Computed values

2H delafossite AgAlO2 was studied in r²SCAN+U+rVV10, where its D_calc equals 6.35 g/cm³ and its energy relative to competing phases equals -59 meV/atom.
Within HSE06 hybrid DFT, CaMn16Cr7O32 in P1 is found to have a D_calc of 4.85 g/cm³ and an energy relative to competing phases of 30 meV/atom.
Y2N in R-3m, rhombohedral was studied in r²SCAN+rVV10, where its D_calc equals 5.07 g/cm³, its energy relative to competing phases equals 81 meV/atom, its cohesive energy equals 5.77 eV per atom and its total density of states (TDOS) at EF equals 0.34 per eV per atom.
Sc3ZrO in Cm, monoclinic was studied in r2SCAN meta-GGA, where its D_calc equals 4.19 g/cm³, its energy relative to competing phases equals 34 meV/atom, its cohesive energy equals 5.38 eV per atom and its total density of states (TDOS) at EF equals 0.59 per eV per atom.
Within r2SCAN meta-GGA, LiRu3Al4 in P4/mmm, tetragonal (ISPIN = 1) is found to have a D_calc of 6.36 g/cm³, a cohesive energy of 5.03 eV per atom and a total density of states (TDOS) at EF of 0.358 per eV per atom.
Within r2SCAN meta-GGA, Nd5Ga3 in I4/mcm, tetragonal is found to have a D_calc of 6.83 g/cm³, an energy relative to competing phases of 14 meV/atom and a total density of states (TDOS) at EF of 0.99 per eV per atom.
Nb2CrB2 in P4/mbm, tetragonal was studied in r2SCAN meta-GGA, where its D_calc equals 7.54 g/cm³, its energy relative to competing phases equals 23 meV/atom, its cohesive energy equals 6.40 eV per atom and its total density of states (TDOS) at EF equals 0.27 per eV per atom.
Within DFT (PBEsol), LiFeP in P4/nmm is found to have a D_calc of 4.02 g/cm³ and a total density of states (TDOS) at EF of 0.51 per eV per atom.